{"formula": "NiSi2", "sg": "Fm-3m", "xc": "LAK", "lowest zone-centre optic mode frequency (negative when imaginary) [cm^-1]": 321.1}
{"formula": "CaEu", "sg": "P4/mmm, No. 123", "xc": "SevenNet-0 (machine-learned potential)", "remark": "not the ground state", "VRH shear modulus G [GPa]": 7.07, "Young's modulus (Voigt–Reuss–Hill average) [GPa]": 18.52, "C11 [GPa]": 27.00, "C12 [GPa]": 7.95, "C13 [GPa]": 13.65, "C33 [GPa]": 22.48}
{"formula": "Al2InScO6", "sg": "R3, No. 146", "case": "-3% uniaxial strain parallel to [0001]", "xc": "DFT-PBE", "electron effective mass [m_0]": 0.40}
{"formula": "CoNiF4", "sg": "I4/mcm", "xc": "PBE+U", "V/N [Å³ per atom]": 11}
{"formula": "Ga2In5SbAs6", "sg": "R3m, No. 160", "xc": "PBE+D3(BJ)", "heat of formation [eV/atom]": -0.2}
{"formula": "C3Si2", "sg": "R3m, No. 160", "xc": "PET-OMAD-S (machine-learned potential)", "V/N [Å³ per atom]": 10}
{"formula": "L12 AgCu3", "xc": "DFT (LDA)", "DOS near E_F (about ±0.2 eV) [states/eV per atom]": 0.281}
{"formula": "Ba2SrTi3O9", "sg": "Cmmm", "case": "at 5 GPa", "xc": "PW91", "electron effective mass [m_0]": 0.56}
{"formula": "BiGaZr2", "sg": "Amm2, No. 38", "xc": "DFT (LDA)", "DOS near E_F (about ±0.2 eV) [states/eV per atom]": 0.360, "average Fermi velocity [10⁵ m/s]": 3.794}
{"formula": "RuYSr2O6", "sg": "R-3, No. 148", "xc": "DFT (LDA)", "remark": "doubtful: it includes the strain energy of another functional's geometry", "heat of formation [eV/atom]": -2.8}
{"formula": "PdSeS", "sg": "Pca21, No. 29", "case": "(001) in-plane biaxial strain of +1.6%, no out-of-plane cell relaxation", "xc": "rev-vdW-DF2", "mean NN distance [Å]": 2.311, "distance from selenium to the closest atom in its first coordination shell [Å]": 2.279, "maximum first-shell Se–neighbour separation r_max [Å]": 2.494}
{"formula": "MnCd2SeTe2", "sg": "Imm2, No. 44", "case": "under biaxial strain of -1% in the (001) plane", "xc": "MACE-MPA-0 (machine-learned potential)", "energy relative to the unstrained structure [meV atom⁻¹]": 0.828, "half-trace of the in-plane stress tensor (compression negative) [GPa]": -0.403}
{"formula": "GaIn3P3As", "sg": "Pmm2, No. 25", "case": "under biaxial strain of -2.4% in the (001) plane", "xc": "DFT-PBEsol", "maximum first-shell In–neighbour separation r_max [Å]": 2.583, "strain along the (001) plane normal [%]": 2.510}
{"formula": "hcp Ru", "case": "under biaxial strain of -1.5% in the (10-10) plane", "xc": "DFT-PBE", "lowest zone-centre optic mode frequency (negative when imaginary) [cm^-1]": 196.7}
{"formula": "TaSiC2", "sg": "P63mc", "xc": "DFT-PBE", "electronic density of states at the Fermi level N(E_F) [states/eV per atom]": 0.351}
{"formula": "TiHfN2", "sg": "P4/mmm, No. 123", "case": "under biaxial strain of +3% in the (001) plane", "xc": "PET-OMat-S (machine-learned potential)", "lowest zone-centre optic mode frequency (negative when imaginary) [cm^-1]": 185.3}
{"formula": "Sn4C3Ge", "sg": "P-43m, No. 215", "xc": "MACE-MPA-0 (machine-learned potential)", "VRH shear modulus G [GPa]": 38.25, "Young's modulus (Voigt–Reuss–Hill average) [GPa]": 102.0, "C11 [GPa]": 134.7, "C12 [GPa]": 85.36, "C44 [GPa]": 51.32, "Hill-averaged Poisson ratio": 0.333}
{"formula": "Al6Pt6W", "sg": "Cm, No. 8", "xc": "PET-OMat-S (machine-learned potential)", "heat of formation [eV/atom]": -0.6}
{"formula": "AlGaIn2Se6", "case": "2D sheet, biaxial in-plane strain ε = +3%", "xc": "DFT-PBEsol", "electron affinity (EA) [eV]": 4.5}
{"formula": "CrCoCuGa", "sg": "P4mm", "case": "at 12 GPa", "xc": "DFT-PBEsol", "DOS near E_F (about ±0.4 eV) [states/eV per atom]": 0.780, "max. atomic spin moment m_s [μB]": 2.884}
{"formula": "PbLi8O6", "sg": "R-3, No. 148", "case": "[1-100], [0001] shear strain component = +6.75%", "xc": "DFT-PBEsol", "remark": "without LO-TO splitting", "highest-frequency Γ mode without LO–TO splitting [cm^-1]": 635}
{"formula": "YSc2In3N6", "sg": "C2/m", "case": "+1% biaxial strain in the (010) plane", "xc": "DFT-PBEsol", "remark": "doubtful", "directional harmonic mean hole mass ⟨1/m_h*⟩⁻¹ [m_0]": 0.550}
{"formula": "SnAsSe3", "case": "sheet", "xc": "DFT-PBE", "calculated direct band gap [eV]": 0.721}
{"formula": "AlMgLiF6", "sg": "P-31c, No. 163", "xc": "DFT (LDA)", "remark": "doubtful", "directional harmonic mean hole mass ⟨1/m_h*⟩⁻¹ [m_0]": 2.356}